{"compound": "Pd2Ge", "space_group": "I4/mmm, tetragonal", "method": "sX-LDA", "density of states within about 0.2 eV of the Fermi level [states/eV per atom]": 0.361, "mean Fermi velocity [10⁵ m/s]": 8.401}